Calculated properties

[DFT (r2SCAN)] arsenolamprite (arsenic), ultrathin sheet, N = 5 layers: average DOS within approximately ±0.2 eV of the Fermi level = 0.053 states/eV per atom
[DFT-PBE] LaNiSnH2 (P63/mmc), (11-20) surface, 8.9 Å film: average DOS within approximately ±0.2 eV of the Fermi level = 0.543 states/eV per atom
[DFT (r2SCAN)] Ni2AsSb (P-6m2), (11-20) surface, 7.5 Å film: average DOS within approximately ±0.2 eV of the Fermi level = 0.565 states/eV per atom
[DFT-PBE] BaCa₅ (C2/m, no. 12), (100) surface plane, 9.8 Å thick film: average DOS within approximately ±0.2 eV of the Fermi level = 1.563 states/eV per atom
[DFT (r2SCAN)] palladium (Pd), (001) surface plane, 11.7 Å thick film: average DOS within approximately ±0.2 eV of the Fermi level = 2.014 states/eV per atom
[DFT-PBEsol] TiTa₂Nb₂N₅ (C2/m, no. 12), (100) surface plane, 3.5 Å thick film: average DOS within approximately ±0.2 eV of the Fermi level = 0.381 states/eV per atom
[revPBE] VSi (Amm2), (010) surface, 6.0 Å film: average DOS within approximately ±0.2 eV of the Fermi level = 0.702 states/eV per atom
[DFT (LDA)] CdI2-type iron(II) iodide, ultrathin sheet, N = 2 layers: average DOS within approximately ±0.2 eV of the Fermi level = 1.299 states/eV per atom, spin polarization ratio near the Fermi energy = -95.11 %, maximum local spin moment = 3.376 μB
[DFT-PBE] TaGe2 (Fddd), (001) surface, 8.9 Å film: average DOS within approximately ±0.2 eV of the Fermi level = 0.829 states/eV per atom
[DFT (LDA)] AuInSn₂, (110) slab, about 7 Å thick, orientation given in the ordered crystal's axes, with silver in place of the outermost indium (remark: doubtful): average DOS within approximately ±0.2 eV of the Fermi level = 0.479 states/eV per atom
[DFT-PBEsol] MgPb (Pmma, no. 51), (100) surface plane, 10.7 Å thick film (remark: doubtful: the k-mesh, or the interpolation on it, may be too coarse): average DOS within approximately ±0.2 eV of the Fermi level = 0.425 states/eV per atom
[DFT (r2SCAN)] TiNbRu2 (P4/mmm), (110) surface, 8.7 Å film: average DOS within approximately ±0.2 eV of the Fermi level = 0.660 states/eV per atom
[DFT-PBE] rutile rhodium dioxide, (100) surface plane, 11.2 Å thick film: average DOS within approximately ±0.2 eV of the Fermi level = 0.852 states/eV per atom
[WC] rock-salt yttrium antimonide, (001) surface plane, 18.6 Å thick film: average DOS within approximately ±0.2 eV of the Fermi level = 0.119 states/eV per atom
[rev-vdW-DF2] Au₅Ag, (110) slab, thickness ≈ 8 Å, indexed as {210} in the underlying cubic cell, Pt substituted for the outermost Au (remark: doubtful): average DOS within approximately ±0.2 eV of the Fermi level = 0.382 states/eV per atom
[DFT (r2SCAN)] B1 hafnium nitride, (001) surface plane, 9.0 Å thick film: average DOS within approximately ±0.2 eV of the Fermi level = 0.444 states/eV per atom
[DFT (r2SCAN)] molybdenum phosphide (MoP) (P6₃/mmc, no. 194): average DOS within approximately ±0.2 eV of the Fermi level = 0.415 states/eV per atom, ⟨vF⟩ = 6.119 10⁵ m/s
[DFT (r2SCAN)] Ti₂HfCN₂ (I4/mmm, no. 139), (110) surface plane, 4.4 Å thick film: average DOS within approximately ±0.2 eV of the Fermi level = 0.466 states/eV per atom
[DFT-PBEsol] tantalum (Ta), (110) slab, ~14 Å thick, outermost Ta replaced by Ti: average DOS within approximately ±0.2 eV of the Fermi level = 1.548 states/eV per atom, spin polarization ratio near the Fermi energy = 4.01 %, maximum local spin moment = 0.478 μB
[DFT (r2SCAN)] RuRhCoAl3 (Amm2), (010) surface, 8.3 Å film: average DOS within approximately ±0.2 eV of the Fermi level = 0.546 states/eV per atom
[DFT-PBE] tetragonal rutile vanadium dioxide: average DOS within approximately ±0.2 eV of the Fermi level = 0.515 states/eV per atom, spin polarization ratio near the Fermi energy = 96.49 %, maximum local spin moment = 0.839 μB
[DFT-PBEsol] TaNbC2 (P4/mmm): average DOS within approximately ±0.2 eV of the Fermi level = 0.332 states/eV per atom, ⟨vF⟩ = 8.660 10⁵ m/s
[DFT-PBEsol] rock-salt scandium nitride, (001) surface plane, 13.4 Å thick film: average DOS within approximately ±0.2 eV of the Fermi level = 0.016 states/eV per atom
[DFT (r2SCAN)] PtCu5 (P-3m1), (10-10) surface, 4.5 Å film: average DOS within approximately ±0.2 eV of the Fermi level = 0.404 states/eV per atom